tantalum titanium selenide (TaTi3Se8) [P-3m1, No. 164], +3.6% biaxial strain in the (0001) plane; PBE+D3(BJ); lattice constant a 3.598 Å; lattice constant c 23.28 Å; density 6.085 g/cm³; mean distance to the nearest neighbour 2.580 Å; shortest distance from Ta to its first shell of neighbours 2.624 Å; longest distance from Ta to its first shell of neighbours 2.624 Å